{"formula": "the gas-phase dissociative electron attachment e⁻ + TaF2Cl3 → TaFCl3 + F⁻", "xc": "B2GP-PLYP-D3(BJ)//ωB97X-D3(BJ)", "remark": "not checked against measurements", "thermodynamic threshold (T = 0 K) [eV]": 2.27}
{"formula": "gas-phase dissociative electron attachment e⁻ + Zr(OMe)4(CO) → Zr(OMe)3(CO)⁻ + OCH3", "xc": "PBE0-D3(BJ)//ωB97X-D3(BJ)", "remark": "not checked against measurements", "thermodynamic threshold (T = 0 K) [eV]": 3.05}
{"formula": "the gas-phase dissociative electron attachment e⁻ + Pt(CO)2(CNMe) → Pt(CO)(CNMe)⁻ + CO", "case": "CNMe: methyl isocyanide", "xc": "ωB97M-V//ωB97X-D3(BJ)", "remark": "not checked against measurements", "thermodynamic threshold (T = 0 K) [eV]": 0.30}
{"formula": "dissociative electron ionisation of isolated W(CO)₂ (products: W(CO), CO⁺, 2 e⁻)", "xc": "B2GP-PLYP-D3(BJ)//ωB97X-D3(BJ)", "remark": "not checked against measurements; a ground state's spin is unsure", "thermodynamic threshold (T = 0 K) [eV]": 16.60}